Q: What does DFT (r2SCAN) give for B4PAs2Sb(010) surface [Cm, no. 8] (8.5 Å film)?
A: The mean nearest-neighbour (NN) spacing is 2.010 Å, the film thickness (nucleus to nucleus) is 7.585 Å and the minimum distance between any two atoms is 1.897 Å.

Task: estimate the DFT (PBEsol) result for a thin (100)-oriented layer of MoB (molybdenum monoboride) (about 8 Å thick, with W for the outermost Mo).
Answer: mean nearest-neighbour (NN) spacing 2.044 Å, vertical height h between the lowest and highest atoms 6.227 Å and nearest-neighbour separation between a substitutional atom and the host film 2.202 Å

Q: What does DFT (r2SCAN) give for the (100) surface of Pt4Pd3Sb [I4/mmm] (9.9 Å film)?
A: The mean nearest-neighbour (NN) spacing is 2.735 Å, the film thickness (nucleus to nucleus) is 8.299 Å and the minimum distance between any two atoms is 2.660 Å.

Task: estimate the DFT (PBEsol) result for InCu4Mn(10-10) surface [P63mc, no. 186] (8.4 Å film).
Answer: mean nearest-neighbour (NN) spacing 2.505 Å, film thickness (nucleus to nucleus) 7.113 Å and minimum distance between any two atoms 2.344 Å

Task: estimate the hybrid DFT (HSE06) result for the (010) surface of Hg2Zn3Te5 [Cm] (4.4 Å film).
Answer: mean nearest-neighbour (NN) spacing 2.621 Å, film thickness (nucleus to nucleus) 2.978 Å and minimum distance between any two atoms 2.579 Å

Q: What does DFT (PBEsol) give for a thin (0001)-oriented layer of Al4Ir2Mn (about 13 Å thick (on the ordered crystal's own axes), with Sn for the outermost Al)?
A: The mean nearest-neighbour (NN) spacing is 2.548 Å, the vertical height h between the lowest and highest atoms is 12.38 Å and the nearest-neighbour separation between a substitutional atom and the host film is 2.763 Å.

Q: What does DFT (r2SCAN) give for AlInMg(100) surface [P4/nmm, no. 129] (7.7 Å film)?
A: The mean nearest-neighbour (NN) spacing is 2.907 Å, the film thickness (nucleus to nucleus) is 6.257 Å and the minimum distance between any two atoms is 2.711 Å.

Task: estimate the DFT (PBEsol) result for a thin (10-10)-oriented layer of AgHf6Sb2 (about 13 Å thick (on the ordered crystal's own axes), with Ti for the outermost Hf).
Answer: mean nearest-neighbour (NN) spacing 2.813 Å, vertical height h between the lowest and highest atoms 11.16 Å and nearest-neighbour separation between a substitutional atom and the host film 2.852 Å

Task: estimate the DFT (r2SCAN) result for ZnRh2B(110) surface [Cmcm, no. 63] (8.4 Å film).
Answer: mean nearest-neighbour (NN) spacing 2.191 Å, film thickness (nucleus to nucleus) 7.370 Å and minimum distance between any two atoms 2.007 Å

Task: estimate the DFT (r2SCAN) result for the (001) surface of CaAuZn2 [Cmcm] (10.2 Å film).
Answer: mean nearest-neighbour (NN) spacing 2.671 Å, film thickness (nucleus to nucleus) 9.113 Å and minimum distance between any two atoms 2.511 Å

Q: What does DFT (r2SCAN) give for Ga2Pd8Ge(001) surface [Immm, no. 71] (11.4 Å film)?
A: The mean nearest-neighbour (NN) spacing is 2.544 Å, the film thickness (nucleus to nucleus) is 9.922 Å and the minimum distance between any two atoms is 2.512 Å.

Task: estimate the DFT (r2SCAN) result for Al2Ag5(110) surface [I4/mmm, no. 139] (10.8 Å film).
Answer: mean nearest-neighbour (NN) spacing 2.731 Å, film thickness (nucleus to nucleus) 8.689 Å and minimum distance between any two atoms 2.686 Å

Q: What does DFT (PBEsol) give for CuAuNi2(100) surface [I-4m2, no. 119] (5.5 Å film)?
A: The mean nearest-neighbour (NN) spacing is 2.529 Å, the film thickness (nucleus to nucleus) is 3.818 Å and the minimum distance between any two atoms is 2.504 Å.

Task: estimate the DFT (r2SCAN) result for PdMgSrGe2(100) surface [I-4m2, no. 119] (6.4 Å film).
Answer: mean nearest-neighbour (NN) spacing 2.662 Å, film thickness (nucleus to nucleus) 4.841 Å and minimum distance between any two atoms 2.439 Å

Task: estimate the DFT (r2SCAN) result for Al4PdSi(11-20) surface [R-3m, no. 166] (6.3 Å film).
Answer: mean nearest-neighbour (NN) spacing 2.515 Å, film thickness (nucleus to nucleus) 4.326 Å and minimum distance between any two atoms 2.487 Å

Q: What does DFT (r2SCAN) give for the (110) surface of AuSnBi [F-43m] (4.8 Å film)?
A: The mean nearest-neighbour (NN) spacing is 2.789 Å, the film thickness (nucleus to nucleus) is 2.897 Å and the minimum distance between any two atoms is 2.754 Å.

Q: What does DFT (r2SCAN) give for GaCuY2(110) surface [P4/mmm, no. 123] (12.1 Å film)?
A: The mean nearest-neighbour (NN) spacing is 2.918 Å, the film thickness (nucleus to nucleus) is 9.891 Å and the minimum distance between any two atoms is 2.785 Å.

Q: What does hybrid DFT (HSE06) give for the (10-10) surface of Ga2AlSb3 [P63mc] (3.7 Å film)?
A: The mean nearest-neighbour (NN) spacing is 2.622 Å, the film thickness (nucleus to nucleus) is 2.029 Å and the minimum distance between any two atoms is 2.618 Å.

Task: estimate the DFT (r2SCAN) result for the (10-10) surface plane of In2Se (indium(I) selenide) [P-3m1, no. 164] (10.5 Å film).
Answer: mean nearest-neighbour (NN) spacing 2.878 Å, film thickness (nucleus to nucleus) 9.686 Å and minimum distance between any two atoms 2.804 Å

Task: estimate the DFT (r2SCAN) result for Al2NP(11-20) surface [R3m, no. 160] (6.9 Å film).
Answer: mean nearest-neighbour (NN) spacing 1.963 Å, film thickness (nucleus to nucleus) 6.266 Å and minimum distance between any two atoms 1.811 Å

Task: estimate the DFT (r2SCAN) result for AuPd5Mg4(110) surface [P4/mmm, no. 123] (6.8 Å film).
Answer: mean nearest-neighbour (NN) spacing 2.664 Å, film thickness (nucleus to nucleus) 4.764 Å and minimum distance between any two atoms 2.601 Å

Q: What does DFT (r2SCAN) give for RhSrF6(11-20) surface [R-3m, no. 166] (7.2 Å film)?
A: The mean nearest-neighbour (NN) spacing is 1.994 Å, the film thickness (nucleus to nucleus) is 6.317 Å and the minimum distance between any two atoms is 1.873 Å.

Q: What does DFT (PBEsol) give for AgNaF2(010) surface [R-3m, no. 166] (9.8 Å film)?
A: The mean nearest-neighbour (NN) spacing is 2.083 Å, the film thickness (nucleus to nucleus) is 8.088 Å and the minimum distance between any two atoms is 2.032 Å.

Q: What does hybrid DFT (HSE06) give for Bi2ZnCaBa(100) surface [Cmc21, no. 36] (9.5 Å film)?
A: The mean nearest-neighbour (NN) spacing is 2.976 Å, the film thickness (nucleus to nucleus) is 7.554 Å and the minimum distance between any two atoms is 2.716 Å.